Calculated properties

Ca-Hf co-doped wurtzite GaN with 4.17% Ca and 4.17% Hf on the cation sites (relaxed lattice parameters and positions (zero stress), one Ga44Ca2Hf2N48 SQS, no configurational averaging) was studied in r²SCAN+rVV10, where its cell volume divided by the number of cation sites equals 23.34 Å3, its ratio of the c to the a lattice parameter equals 1.617 and its ū (cell-averaged internal parameter) equals 0.3786.
Within DFT-r2SCAN, a Zn atom (bonded to 4 O; 3.95 Å from the defect) at an O vacancy holding one H (charge -1; as H on metal; the missing O was bonded to 2 In and 1 Zn; nearest metals In at 2.0 Å, In at 2.1 Å, Zn at 2.7 Å, Zn at 3.5 Å and In at 3.6 Å) in a-InGaZnO4 (low density, 5.53 g/cc) (remark: not checked against measurements; a learned potential made the glass; it may ionize in a larger cell; metals trap two of the electrons, and in HSE06 such forms are almost never as stable as charge +1; without the cell's charged background, about 0.2 eV higher per unit of positive charge; with the core hole its sign may differ) is found to have a Zn 1s XPS binding energy shift (initial-state approximation) referenced to the mean of all Zn sites in the defect-free film of 0.10 eV and an initial-state contribution to the Zn 1s binding energy shift, referenced to the same atom with no defect present of -0.08 eV.